Crystal	Symmetry	Case	Method	Remark	Energy of substitution [eV]
β-Ga2Se3	-	Co_Ga (site 2 of 2), site fraction 1/12	PET-OMat-S+D3(BJ) (machine-learned potential)	-	1.8
YInZnS3	Cmcm, #63	Cd_Zn, site fraction 1/6	r2SCAN	-	0.6
Ta5Al3C	P-31m, #162	In_Al, site fraction 1/18	r2SCAN	-	1.3
TiNbGaC	P-6m2, #187	Hf_Nb, site fraction 1/8	r2SCAN	-	-0.3
CdZn4O5	I-4m2, #119	Cu_Cd, site fraction 1/5	r²SCAN+rVV10	doubtful: the run may have ended in a false, metastable or unconverged electronic or spin state	1.6
CaAg2Zn2	I4/mmm	In substituting for Ag, 1 in 10	PET-OMAD-S (machine-learned potential)	-	-0.2
vacancy-ordered double perovskite K2RuBr6	-	S_Br, site fraction 1/24	r2SCAN	doubtful: the cells may be in different spin or electronic states, so their differences needn't come from the stated change	1.1
CuSiO3	Pmma	P substituting for O (2-fold site), 1 in 18	HSE06+D3(BJ)	not the ground state; doubtful: it includes the strain energy of another functional's geometry	5.9
Hf3S5Te	P3m1, #156	I_S (site 3 of 5), site fraction 1/20	LDA	doubtful: it includes the strain energy of another functional's geometry	0.7
LaSF	P-6m2, #187	Se_F, site fraction 1/18	r²SCAN+rVV10	-	7.5
perovskite YTiO3	Pnma	Sc substituting for Y, 1 in 8	MACE-MPA-0 (machine-learned potential)	-	0.5
2H-TaSe2	-	Sb_Ta, site fraction 1/8	PET-OMat-S (machine-learned potential)	doubtful: it includes the strain energy of another functional's geometry	3.3
TaVO5	Pnma, #62	Zn_V, site fraction 1/4	r²SCAN+rVV10	doubtful: it includes the strain energy of another functional's geometry	10.1
Cs3FeBr5	I4/mcm, #140	Se_Br (next to 1 Fe), site fraction 1/20	r²SCAN+rVV10	-	1.4
InGaZnO4	R3m, #160	Br_O (next to 3 Ga), site fraction 1/28	MACE-MPA-0 (machine-learned potential)	-	4.8
Fr2LaAgBr6	Fm-3m, #225	Cl_Br, site fraction 1/18	PET-MAD-S 1.6 (machine-learned potential)	-	-0.4
TiS2	I41/amd, #141	Al_Ti, site fraction 1/8	PET-OMat-S (machine-learned potential)	-	2.0
zinc-blende ZnO	-	As_Zn, site fraction 1/16	HSE06	doubtful: it includes the strain energy of another functional's geometry	4.0
Cu2Al3	P-3m1, #164	Na_Al (11-fold site), site fraction 1/27	r²SCAN+SOC	doubtful: it includes the strain energy of another functional's geometry	0.9
hexagonal VB2	-	Ta_V, site fraction 1/8	LDA	doubtful: it includes the strain energy of another functional's geometry	0.5
GaAlPSb	P-4m2, #115	S_P (next to 4 Al), site fraction 1/8	PBEsol	-	0.0
Ba2Au4Sn3Sb	C222, #21	K_Ba, site fraction 1/6	HSE06	-	1.8
RaAs3	C2/m	K substituting for Ra, 1 in 8	PET-MAD-S 1.6 (machine-learned potential)	-	1.0
kesterite Cu2ZnGeS4	I-4	Ta substituting for Cu (site 1 of 2), 1 in 10	MACE-MPA-0 (machine-learned potential)	-	1.6